Simulation summary

* L12 Pd3Pt: rSCAN (remark: doubtful: it includes the strain energy of another functional's geometry) ΔH_mix from the Fm-3m end members Pd and Pt -23.04 meV/atom